Computed values

revTPSS predicts that Zn2Hg2PbS5 (Imm2) (using the CdHg2Zn2S5 cell parameters) has a theoretical band gap of 1.32 eV.
HSE gives InGaSbP (R3m) a theoretical band gap of 0.00 eV.